{"compound": "sodium holmium fluoride", "space_group": "No. 12", "method": "r2SCAN0", "mean atomic volume [Å³ per atom]": 12.9}
{"compound": "MgGa2SnN4", "space_group": "Pmn21", "method": "r2SCAN", "ΔH_f [eV/atom]": -0.56}
{"compound": "RbBiO3", "space_group": "No. 221", "method": "r2SCAN+rVV10", "total magnetic moment per atom [μB per atom]": 0.00}
{"compound": "RhTe2", "space_group": "R-3m", "method": "r2SCAN, for the best-conducting or the mean polarisation", "remark": "above a zero of ε1 at 1.46 eV that is too damped to count", "energy of the first plasmon for the polarisation of highest conductivity or averaged over polarisations [eV]": 18.96}
{"compound": "Cu2CdGeSe2S2", "space_group": "No. 5", "method": "HSE06", "ΔH_f [eV/atom]": -0.50}
{"compound": "Li2Ga3N3H2", "space_group": "No. 160", "system": "temperature: 300", "method": "r2SCAN", "largest principal value of the r2SCAN BTE lattice thermal conductivity tensor at 300 K [W m⁻¹ K⁻¹]": 12.11, "directionally averaged lattice thermal conductivity κ_l at 300 K for a monoisotopic composition (Peierls–Boltzmann equation, r2SCAN) [W m⁻¹ K⁻¹]": 8.83, "relative weight of four-phonon processes in the scattering of heat-conducting phonons at 300 K (r2SCAN Boltzmann transport) [%]": 17.2, "thermal-conductivity-weighted median phonon mean free path at 300 K from r2SCAN BTE calculations [nm]": 29.7, "κ_L along a at 300 K (BTE, r2SCAN) [W m⁻¹ K⁻¹]": 12.11, "b-axis lattice thermal conductivity at 300 K from the Boltzmann transport equation with r2SCAN [W m⁻¹ K⁻¹]": 12.11}
{"compound": "Pb2ZnO3", "space_group": "Cmc21", "system": "(100) surface", "method": "r2SCAN", "ionization potential (IP) [eV]": 5.03}
{"compound": "1T-platinum disulfide", "system": "carriers: holes", "method": "full matrix elements in PBEsol, on HSE06's bands", "hole mobility calculated with full matrix elements [cm2/V·s]": 40}
{"compound": "TiFeCoAl", "space_group": "No. 216", "system": "temperature: 300, bands: hse06, carriers: electrons, doping: 19", "method": "strained cells' stresses (r2SCAN)", "P-wave modulus (AMSET input) [GPa]": 406}
{"compound": "KLi2Ba3Cu2Po2Te6", "space_group": "No. 35", "method": "r2SCAN", "elastic shear modulus [GPa]": 18, "Young's modulus [GPa]": 47}
{"compound": "K2BiCuTe3", "space_group": "No. 19", "system": "temperature: 300", "method": "Boltzmann equation in PET-MAD, on a structure that the potential relaxed and DFT didn't", "average phonon linewidth-to-frequency ratio at 300 K from the Boltzmann transport equation with a machine-learned interatomic potential [%]": 14.06}
{"compound": "WSe2", "space_group": "P-6m2", "measured": "WSe2 (2H, P63/mmc): smallest direct gap = 1.73 eV; WSe2 (P63/mmc): band gap = 1.2 eV (n-type); WSe2 (hexagonal, P63/mmc): density = 9.2 g/cm³ (298 K)", "method": "HSE06+D3", "theoretical smallest direct band-gap energy E_g,dir [eV]": 2.13, "theoretical band gap including spin-orbit coupling [eV]": 1.07, "crystallographic density D_x [g/cc]": 9.98, "E_hull (compound itself excluded from the hull) [meV atom⁻¹]": -634}
{"compound": "Fe5Ga", "space_group": "No. 65", "method": "r2SCAN+DMFT at 600 K with a fixed double counting", "sensitivity of the electrical resistivity to a factor-of-ten decrease in the assumed scattering rate [%]": 7, "paramagnetic-state power factor at 600 K from dynamical mean-field theory [μW/(cm K²)]": 0.3, "electronic thermal conductivity κ_e in the paramagnetic state at 600 K from DMFT [W m⁻¹ K⁻¹]": 12.6}
{"compound": "Sr2AlRhO6", "space_group": "P63mc", "method": "r2SCAN", "hyperbolic window width ΔE [eV]": 0.03, "C*_ab": 11, "L* colour parameter": 35, "CIELAB a*": 9, "CIELAB b*": -6, "solar absorptivity of a planar surface [%]": 78}
{"compound": "Sr3AgCu2O6", "space_group": "Cmcm", "method": "r2SCAN+U", "elastic shear modulus [GPa]": 42, "Young's modulus [GPa]": 111}
{"compound": "silver metasilicate", "space_group": "No. 29", "method": "r2SCAN+rVV10", "elastic shear modulus [GPa]": 12, "Young's modulus [GPa]": 36}